Simulation summary

We ran DFT (r2SCAN) on Se at the Σ9 (114)[1-10] symmetric tilt grain boundary in bcc Mo (substituting for Mo 1.3 Å from the boundary plane, one solute atom per 0.84 nm²) (remark: this method missed its lab check) and found that its dopant or impurity segregation energy, bulk Mo substitutional site as zero (negative if trapped) is -1.36 eV.